Simulation summary

m-hafnium(IV) oxide, Y on the Hf site, charge 0, spin 1/2, about C1 symmetry, nucleus: Hf with 7 O at 2.05 to 2.25 Å, 3.52 Å from the atom with the most spin by HSE06 (remark: a lower, rearranged state exists; the isotropic part lacks core polarization) → ¹⁷⁷Hf principal hyperfine coupling constant (smallest in magnitude) -2.27 MHz, intermediate-magnitude principal value of the ¹⁷⁷Hf hyperfine tensor -2.36 MHz, largest-magnitude principal value of the ¹⁷⁷Hf hyperfine tensor -2.46 MHz